Cd6HgSe7 in R3m, neutral Se vacancy (site 4 of 7), 42-atom cell, from the pure elements
functional: DFT (PBEsol)
defect formation energy: 2.7 eV

As4 Ga7 Hg1 P4 in P1, pair in the close arrangement
functional: hybrid DFT (HSE06)
remark: doubtful: it includes the strain energy of another functional's geometry
interaction energy of the pair (negative for attraction): -0.243 eV